| Compound | Space group | System | Method | HR factor of the defect | Width of the acceptor-related luminescence band at room temperature [eV] |
|---|---|---|---|---|---|
| orthorhombic TiGeO4 | Cmmm, orthorhombic | Ti-site Al (AlTi) | the study of a defect (r2SCAN, along one configuration coordinate) | 15.0 | 0.65 |
| monoclinic Cu2ZnSiTeSe3 | Cm, monoclinic | Cu-site Ni (NiCu) | the study of a defect (r2SCAN, along one configuration coordinate) | 4.9 | 0.19 |